formula; case; functional; remark; result
bare α-quartz SiO2(0001), closed by siloxane bridges; "etch step (*O)3SiF + HF(g) + H2O(g) → (*O)2SiF2 + *OH + H2O(g) (HF breaking the Si-O back bond, with H2O as the proton's relay; once the site has reacted with 1 HF), 1.44 nm² cell"; HSE06-D3(BJ)//r2SCAN+rVV10 with a CCSD(T) cluster correction; "r2SCAN+rVV10 missed its lab check on barriers; a better way to the gas may need less"; overall activation barrier including desorption (largest uphill energy difference from any state to a later one) 0.99 eV
Si(100)-(2×1)-H with singly H-terminated dimer atoms; reaction Si-H* + FeCp2 → Si-Fe(C5H5)* + CpH (ligand exchange on a hydrogen-ended surface), surface cell area 1.18 nm²; rev-vdW-DF2//r2SCAN+rVV10; "not checked against measurements; a spin crossing wasn't calculated; its electronic state is in doubt"; overall barrier height, largest energy difference between any state and a later, higher one, counting desorption 2.41 eV
F-terminated α-Al₂O₃(0001) (15.3 F/nm²); ligand transfer F* + AlCl2(CH3) → Cl* + AlFCl(CH3), which hands Cl to a top Al atom (originally bonded to 3 O and 3 F), surface unit cell of 1.37 nm²; HSE06-D3(BJ)//r2SCAN+rVV10; "r2SCAN+rVV10 missed its lab check on barriers; a surface atom is also pulled from its site; the product has a lower form"; maximum energy climb along the path through desorption, from any state to a later one 3.04 eV